Calculated properties

1. 3C-SiC [F-43m], Be on Si's site, 3C polytype, charge 0, spin 1, about C2v symmetry, nucleus: C with 1 Be at 1.79 Å and 3 Si at 1.86 to 1.87 Å, 3.16 Å from the atom with the most spin, mean of 2 alike: HSE principal ¹³C hyperfine coupling constant of smallest magnitude 4.38 MHz, ¹³C hyperfine tensor eigenvalue with the second-largest absolute value 7.48 MHz, principal ¹³C hyperfine coupling constant of largest magnitude 21.5 MHz, core polarisation term of the ¹³C isotropic HFCC -7.48 MHz